DFT results

crystal	theory	remark	result
amorphous Ge$_{15}$S$_{63}$Sb$_{22}$	HSE06 hybrid DFT	a learned potential made the glass	theoretical gap without tail states 2.82 eV
amorphous Ge$_{21}$Se$_{50}$Te$_{29}$	r2SCAN+rVV10	a learned potential made the glass	density 4.647 g/cm³; Young's modulus 15.1 GPa; mean coordination 2.44; mean bond length 2.482 Å; formation energy -0.0861 eV/atom